DFT results

## Au$_{3}$ScO$_{6}$ (space group No. 2), scandium interstitial ($\mathrm{Sc_{i}}$)
r2SCAN with HSE06 band edges results
remark: further charges may be stable
(+/3+) CTL above the VBM: 1.18 eV
(+/3+) CTL below the CBM: 1.36 eV

## Ga$_{x}$Mo$_{1-x}$P (x = 0.75) (space group No. 216), random solid solution
DFT-r2SCAN results
⟨d$_{NN}$(Ga–P)⟩: 2.36 Å
⟨d$_{NN}$(Mo–P)⟩: 2.42 Å